Computed values

Crystal; Case; Theory; Remark; Bond dissociation energy at 0 K [eV]
gas-phase dissociation MoCpH(CO)2 → MoCp(CO)2 + H; -; PBE0-D3(BJ)//ωB97X-D3(BJ); "not checked against measurements; a ground state's spin is unsure"; 2.62
gas-phase dissociation Sn(iPr)(NMe2)3 → Sn(NMe2)3 + iPr; -; r2SCAN-D4//ωB97X-D3(BJ); not checked against measurements; 1.81
gas-phase dissociation ZrF4(PMe3) → ZrF4 + PMe3; -; B2GP-PLYP-D3(BJ)//ωB97X-D3(BJ); not checked against measurements; 0.96
bond scission in a free NbO₂(OH) molecule to form NbO₂ and OH; -; B2GP-PLYP-D3(BJ)//ωB97X-D3(BJ); not checked against measurements; 4.88
gas-phase dissociation GaBr3(SMe2) → GaBr3 + Me2S; -; PBE0-D3(BJ)//ωB97X-D3(BJ); not checked against measurements; 1.17
gas-phase dissociation BF3(thf) → BF3 + THF; thf: tetrahydrofuran; PBE0-D3(BJ)//ωB97X-D3(BJ); not checked against measurements; 0.67
WFCl₄ → WFCl₃ + Cl (gas phase); -; PBE0-D3(BJ)//ωB97X-D3(BJ); not checked against measurements; 3.08
SnH₂F₂ → SnHF₂ + H (gas phase); -; ωB97M-V//ωB97X-D3(BJ); not checked against measurements; 3.08
gas-phase dissociation Mo(MeCp)(CO) → Mo(CO) + MeCp; -; B2GP-PLYP-D3(BJ)//ωB97X-D3(BJ); "not checked against measurements; a ground state's spin is unsure; spin-contaminated"; 4.55
the gas-phase dissociation IrH(chd) → Ir(chd) + H; chd: 1,3-cyclohexadiene; B2GP-PLYP-D3(BJ)//ωB97X-D3(BJ); not checked against measurements; 3.73
gas-phase dissociation GaMe(OSiH3) → Ga(OSiH3) + CH3; -; r2SCAN-D4//ωB97X-D3(BJ); not checked against measurements; 0.80
bond scission in a free PtBr(CO)₂ molecule to form PtBr(CO) and CO; -; PBE0-D3(BJ)//ωB97X-D3(BJ); not checked against measurements; 1.19
gas-phase dissociation iPrOH → iPr + OH; parent molecule: isopropanol; r2SCAN-D4//ωB97X-D3(BJ); not checked against measurements; 3.71
the gas-phase dissociation InMe2(OAc) → InMe(OAc) + CH3; -; B2GP-PLYP-D3(BJ)//ωB97X-D3(BJ); not checked against measurements; 2.72
gas-phase dissociation AlCl2(OtBu) → AlCl2 + OtBu; -; B2GP-PLYP-D3(BJ)//ωB97X-D3(BJ); not checked against measurements; 4.99
Si₂H₅Cl → SiH₃SiHCl + H (gas phase); parent molecule: chlorodisilane; CCSD(T)//ωB97X-D3(BJ); not checked against measurements; 3.77